DFT results

Compound  Case  Theory  Remark  MTCS at 100 eV [Å²]  MTCS at 300 eV [Å²]  MTCS at 1000 eV [Å²]  MTCS at 3000 eV [Å²]
isolated neutral Cr–As diatomic system  lowest electronic state found, classical scattering, repulsive part of the potential, vs. center-of-mass energy  scalar-relativistic r2SCAN  not checked against measurements  3.75  2.30  1.17  0.590
isolated neutral Kr–Mo diatomic system  lowest electronic state found, classical scattering, repulsive part of the potential, vs. center-of-mass energy  scalar-relativistic PBE0  not checked against measurements  4.90  3.04  1.61  0.841
isolated neutral Zr–Cs diatomic system  lowest electronic state found, classical scattering, repulsive part of the potential, vs. center-of-mass energy  scalar-relativistic r2SCAN  not checked against measurements  5.93  3.64  1.94  1.04
isolated neutral Ne–Nb diatomic system  lowest electronic state found, classical scattering, repulsive part of the potential, vs. center-of-mass energy  scalar-relativistic Hartree-Fock  not checked against measurements  3.15  1.78  0.903  0.413